Simulation summary

- gaseous NiS, name: nickel monosulfide: r2SCAN-D4//ωB97X-D3(BJ) (remark: not checked against measurements; the double hybrid and the other functionals disagree; a ground state's spin is unsure; an electronic state is unsure; not a one-electron transition, so may not be a spectrum's first strong band) anion vertical detachment energy 1.68 eV
- Si-Si bond cleavage in SiH(SiH₃)₂-SiH₃ (a cluster model of silicon) by HF in aqueous solution, microsolvated by 3 additional H2O, c(etchant) = 1 mol/L, direct path without an adduct: r2SCAN-D4/SMD//B3LYP-D4 (remark: this method missed its lab check) Gibbs energy of the reactant complex relative to the separated reactants (25 °C) 31.5 kJ/mol, Gibbs energy of the transition state relative to the separated reactants (Si-F forms, Si-Si breaks and 3 H transfers, 25 °C) 120.8 kJ/mol, Gibbs energy of the product complex relative to the separated reactants (25 °C) -19.2 kJ/mol
- one Ag atom replacing one Si atom 2.7 Å under the Si-terminated (011) face of IrSi, lattice constants ordered b < a < c: RPBE on rescaled rev-vdW-DF2 geometries (remark: the same calculation in rev-vdW-DF2 missed its lab check on pure metals; reference state: a whole plane shifted sideways, so it may depend on the slab's size) segregation energy (from the like site 4.5 Å deep, negative if this site is favored) 0.00 eV
- amorphous HfO2 with 6.7 OH per nm², reaction O-H* + Hf(NMe2)4 → O-Hf(NMe2)3* + HNMe2 (first ligand exchange), 1.19 nm² cell: transition-state theory on HSE06-D3(BJ)//r2SCAN+rVV10 (remark: r2SCAN+rVV10 missed its lab check on barriers; a barrierless path may exist; a lower path may exist; one patch of a glass that a learned potential made) log10 of the rate constant of crossing the barrier in s⁻¹ (from the adsorbed state, 100 °C) 8.2, log10 of the rate constant of crossing the barrier in s⁻¹ (from the adsorbed state, 200 °C) 9.1, log10 of the rate constant of crossing the barrier in s⁻¹ (from the adsorbed state, 300 °C) 9.6, log10 of the rate constant of crossing the barrier in s⁻¹ (from the adsorbed state, 400 °C) 10.0
- bare (100) face of TiN, C atom (bonded to H and 2 C; one of 5 alike) of intact adsorbed PhSH, surface coverage 0.86 nm⁻²: r2SCAN ΔSCF on r2SCAN+rVV10 geometries (remark: not checked against measurements) core-level C 1s binding-energy shift (relative to C bonded to H and 2 C in gaseous PhSH, 1.39 and 1.39 Å from its heavy neighbours, after adding the adsorbate-free surface's work function) -2.62 eV, initial-state part of the C 1s shift (relative to C bonded to H and 2 C in gaseous PhSH, 1.39 and 1.39 Å from its heavy neighbours, after adding the adsorbate-free surface's work function) 0.50 eV, final-state (screening) part of the C 1s shift (relative to C bonded to H and 2 C in gaseous PhSH, 1.39 and 1.39 Å from its heavy neighbours, after adding the adsorbate-free surface's work function) -3.12 eV
- hydrogenated amorphous silicon carbide (a-SiC:H, 42 at.% H, Si₄₀C₄₄H₆₀ cell), one NO molecule: transition-state theory on rev-vdW-DF2 on r2SCAN+rVV10 geometries (remark: not checked against measurements; the glass is a bond-switching model; the search can miss sites where the gas takes an electron or reacts; for the intact gas, which may also react with the glass; uncertain by an order of magnitude or more; a real film may be far more permeable; in some cells the gas is partly an ion, which semilocal DFT favours, or the barrier is only a lower bound for its path, or a lower path may be missing, or what the saddle joins is unconfirmed, or the top is approximate, as no saddle converged) log10 of the permeability in mol/(m s Pa) (dilute gas, 25 °C, median over 5 cells) -37.6, log10 of the permeability in mol/(m s Pa) (dilute gas, 200 °C, median over 5 cells) -29.6, log10 of the permeability in mol/(m s Pa) (dilute gas, 400 °C, median over 5 cells) -25.5
- adsorbate-free Ir(111), N atom (in C6H18N3Sn; bonded to 2 C and Sn, and to Ir of the surface; one of 2 alike) of reacted Sn(NMe2)4 (split into C6H18N3Sn (on Ir) and C2H6N (on Ir)), surface coverage 0.98 nm⁻²: r2SCAN ΔSCF on r2SCAN+rVV10 geometries (remark: its lab check passed, but had no case like this; other products may be lower) core-level N 1s binding energy (from the Fermi level, calibrated to one measured line) 398.54 eV
- the gas-phase dissociation SnH(NMe2) → SnH + NMe2: CCSD(T)//ωB97X-D3(BJ) (remark: not checked against measurements) bond dissociation energy at 0 K 2.79 eV
- a bilayer of H-WSTe (S-W-Te from the bottom) on WSe2 in AbA BcB stacking, sites lettered from the bottom, anions in capitals, strained to a common lattice: DFT-LDA (remark: not checked against measurements) theoretical band gap 0.51 eV
- amorphous Ta₂O₅ surface bearing 4.7 OH groups per nm², reaction O-[C5H13O2Si]* + MoO2Cl2 → O-MoOCl2(O[C5H13O2Si])* at a full inhibitor layer of trimethoxy(propyl)silane (bound by Si(nPr)(OMe)3 + H* → SiC5H13O2* + CH4O; 1.6 per nm²), in-plane cell area 1.27 nm²: HSE06-D3(BJ)//r2SCAN+rVV10 (remark: not checked against measurements; one patch of a glass that a learned potential made; the slab has a lower form) transition-state energy (relative to the separated reactants) 0.40 eV, activation barrier (from the adsorbed state) 1.49 eV, reaction energy (from the separated reactants to the adsorbed products) -0.87 eV
- gaseous Nb(NH2)4⁺, cation of: tetraamidoniobium: ωB97M-V//ωB97X-D3(BJ) ground-state spin multiplicity 1
- bare C54-TiSi2(001), tetrakis(dimethylamido)hafnium adsorbed on a full inhibitor layer of aniline (bound by aniline → C6H6N* + H*; 4.5 per nm²), 1.57 nm² cell: transition-state theory on optB88-vdW//r2SCAN+rVV10 (remark: not checked against measurements; the slab has a lower form; with estimated vibrations) log10 of the rate constant of molecular desorption in s⁻¹ (150 °C) 10.5, log10 of the rate constant of molecular desorption in s⁻¹ (250 °C) 12.2
- interstitial F at the Σ9 (221)[11̄0] symmetric tilt grain boundary in CsCl-type NiAl, solute coverage of one atom per 0.74 nm²: GGA-PBEsol (remark: not checked against measurements; the cut leaves faces that lie above the crystal's plain ones) Rice-Wang change in the work of separation per solute atom (negative if embrittling) (solute left where the cleavage finds it) -1.73 eV
- (0001) surface of fluorinated α-Al₂O₃, 15.3 F atoms/nm², reaction Al* + F* + Hacnac(g) → Al(acnac)* + HF(g) (acnac = 4-iminopent-2-en-2-olate) at a top Al atom (originally bonded to 3 O and 3 F), 1.37 nm² slab cell: RPBE//r2SCAN+rVV10 (remark: not checked against measurements) reaction energy of the ligand's uptake 1.47 eV
- gaseous Co(SiH3)(CO)2, name: dicarbonyl(silyl)cobalt: CCSD(T)//ωB97X-D3(BJ) (remark: not checked against measurements; a ground state's spin is unsure) vertical ionization energy 8.26 eV, vertical electron affinity 1.37 eV
- a free-standing (100) film of 8 cation layers cut from rock salt (Fm-3m) MgO, 2×2 cell, with 2 HCl taken up on each face per 35 Å² cell: PBEsol on r2SCAN+rVV10 geometries (remark: not checked against measurements; sensitive to the arrangement of H) magnitude of the difference between its faces' vacuum levels 1.53 eV
- adsorbed CH₃NC(CH₃)NCH₂ on Ru(101̄1): r2SCAN+rVV10//rev-vdW-DF2 (remark: the same calculation in rev-vdW-DF2 missed its lab check) adsorption energy (negative if bound) -4.17 eV, formation energy (against CH4(g), NH3(g) and H2(g)) 2.75 eV
- clean tungsten (110) surface, reaction Ru(EtCp)2 → C14H17Ru* + H* (by C-H scission; Ru(EtCp)2 = bis(ethylcyclopentadienyl)ruthenium) at a full inhibitor layer of ethanol (bound by EtOH → C2H5O* + ½ H2; 6.7 per nm²), less one molecule per cell,, in-plane cell area 1.48 nm²: r2SCAN+rVV10 (remark: the reference layer relaxed to a lower form) Bader charge of the reacting C atom at the transition state -0.22 e, Bader charge of the reacting H atom at the transition state -0.19 e
- β-Si3N4(0001) with 6.0 OH and 6.0 NH per nm², carrying the product of O-H* + MoO2(acac)2 → O-MoO2(acac)* + Hacac, reaction MoO2(acac)* + H2 → MoHO(OH)(acac)*, lateral cell area 1.50 nm², under 10 Pa of gas: transition-state theory on r2SCAN+rVV10 (remark: not checked against measurements; the slab has a lower form; with estimated vibrations) log10 of the prefactor of the reaction from the adsorbed state in s⁻¹ (250 °C) 9.6, log10 of the rate constant of the reaction from the adsorbed state in s⁻¹ (250 °C) -4.8
- a-InGaZnO₄, Zn atom (bonded to 4 O; 3.84 Å from the defect) at interstitial H (charge -1; as a hydroxyl; nearest metals Zn at 2.3 Å, Ga at 2.5 Å, Zn at 2.8 Å, Ga at 2.9 Å and Ga at 3.2 Å): r²SCAN (remark: not checked against measurements; a learned potential made the glass; it may ionize in a larger cell; metals trap two of the electrons, and in HSE06 such forms are almost never as stable as charge +1; includes a lasting rearrangement of the glass; without the cell's charged background, about 0.2 eV higher per unit of positive charge; with the core hole its sign may differ) initial-state Zn 1s binding-energy shift (relative to its element's mean in the defect-free film) 0.42 eV, initial-state Zn 1s binding-energy shift (relative to the same atom without the defect) 0.30 eV
- gas-phase reaction SiMe3(OMe) + HF → SiMe2F(OMe) + CH4: ωB97M-V//PBE0-D3(BJ) reaction enthalpy at 298 K -160.2 kJ/mol, Gibbs energy of reaction at 298 K and 1 bar -161 kJ/mol, Gibbs energy of reaction at 500 K and 1 bar -160 kJ/mol, Gibbs energy of reaction at 700 K and 1 bar -159 kJ/mol
- RuF₅(a) → RuF₄(a) + F(a) on the (110) face of CsCl-prototype RuSi terminated by both Ru and Si: harmonic transition-state theory on RPBE//rev-vdW-DF2 log10 of the forward rate constant in s⁻¹ (200 °C) -0.1, log10 of the forward rate constant in s⁻¹ (300 °C) 1.8, log10 of the forward rate constant in s⁻¹ (400 °C) 3.1, log10 of the backward rate constant in s⁻¹ (300 °C, per site at unit coverages) 1.1, log10 of the reaction probability per collision from the gas (300 °C) 0.0
- two-atom system of uncharged Sc and Cu in free space, lowest state found, referenced to the free atoms: scalar-relativistic Hartree-Fock (remark: not checked against measurements) interaction energy (1.1 Å apart) 48.99 eV, interaction energy (1.2 Å apart) 31.96 eV, interaction energy (1.3 Å apart) 21.31 eV, interaction energy (1.4 Å apart) 14.65 eV, interaction energy (1.5 Å apart) 10.41 eV, interaction energy (1.6 Å apart) 7.496 eV
- α-cristobalite SiO₂(101) surface with 4.9 single silanol groups per nm², band of the Si-O stretch of OH bonded to Si (mixed with the motion of the slab's own bonds; one mode per cell) at the reacting site before the step O-SiH2I* + H2O → O-SiH2(OH)* + HI (earlier: SiH2I2 binds at O-H and loses I as HI), 1.6 nm² per periodic cell: r2SCAN+rVV10 (remark: not checked against measurements) infrared intensity (per cell, field normal to the surface) 47 km/mol
- gas-phase reaction SeMe(iPr) → SeMe + iPr: ωB97M-V//PBE0-D3(BJ) bond dissociation enthalpy at 298 K 244.6 kJ/mol, Gibbs energy of reaction at 298 K and 1 bar 192 kJ/mol, Gibbs energy of reaction at 500 K and 1 bar 156 kJ/mol, Gibbs energy of reaction at 700 K and 1 bar 121 kJ/mol
- gas-phase reaction SiH3F → SiH2F + H: ωB97M(2)//PBE0-D3(BJ) bond dissociation enthalpy at 298 K 395.0 kJ/mol
- H₃PO₄ attack on an In(OH)₂(H₂O)-OIn(OH)₂(H₂O) cluster representing In₂O₃ with In–O bond rupture in aqueous medium, 3 additional explicit water molecules, 1 M etchant, pathway in which the metal first binds the incoming group: ωB97M-V/SMD//B3LYP-D4 (remark: this method missed its lab check; the metal has fewer neighbors than in many solids, so may react far more easily than its film; the metal may hold too few waters; ωB97M-V's barriers on metals are below measured ones; forms with a further bridge, which can be much lower, were left out) gas-phase electronic part of the Gibbs energy barrier at 25 °C -10.6 kJ/mol, continuum solvation part of the Gibbs energy barrier at 25 °C 41.4 kJ/mol, zero-point part of the Gibbs energy barrier at 25 °C -0.2 kJ/mol, thermal enthalpy part of the Gibbs energy barrier at 25 °C -1.1 kJ/mol, entropic (-TΔS) part of the Gibbs energy barrier at 25 °C 2.4 kJ/mol
- gaseous Ta(OEt)2, name: diethoxotantalum: ωB97M-V//ωB97X-D3(BJ) (remark: not checked against measurements; a ground state's spin is unsure; spin-contaminated) adiabatic ionization energy 6.52 eV
- gaseous ZrF2(NMe2)2⁺, doublet, cation of: bis(dimethylamido)difluorozirconium: ωB97X-D3(BJ) N-Zr-N angle 96 degrees
- amorphous indium gallium zinc oxide with an atomic ratio of In:Ga:Zn = 1:1:4, O atom (neighbours Ga at 1.92 Å (which has 4 O), Zn at 1.98 Å (3 O), In at 2.13 Å (5 O); 2.26 Å from the defect) at an O vacancy holding one H (charge 0; as H on metal; the missing O was bonded to 2 Ga and 2 Zn; nearest metals Zn at 1.4 Å, Ga at 1.9 Å, Ga at 2.3 Å, Zn at 2.6 Å and Zn at 3.0 Å): r²SCAN (remark: not checked against measurements; a learned potential made the glass; this form is never the stable one in HSE06) isotropic ¹⁷O hyperfine coupling -14.6 MHz, principal ¹⁷O hyperfine value (smallest in size) -1.3 MHz, principal ¹⁷O hyperfine value (middle in size) -2.2 MHz, principal ¹⁷O hyperfine value (largest in size) -40.2 MHz
- gaseous SiBr3Cl, 10 Pa in N₂ carrier gas at 100 Pa: unimolecular rate theory on PBE0-D3(BJ) (remark: the same calculation in ωB97M-V missed its lab check on main-group rates) log10 of an upper bound on the total one-step unimolecular decomposition rate in s⁻¹ (100 °C) -33.3, log10 of an upper bound on the total one-step unimolecular decomposition rate in s⁻¹ (200 °C) -23.0, log10 of an upper bound on the total one-step unimolecular decomposition rate in s⁻¹ (300 °C) -16.6, log10 of an upper bound on the total one-step unimolecular decomposition rate in s⁻¹ (400 °C) -12.1
- aluminum (space group Fm3̄m, no. 225), randomly located boron interstitial defects (B_i), 5.8 defects per 100 lattice sites: GGA-PBEsol root-mean-square displacement of the atoms from their lattice sites 0.09 Å, largest principal strain against the perfect crystal at equal volume (in any cell, uncertain by up to 2 points) 0.6 %, mean number of Al neighbors of an interstitial 6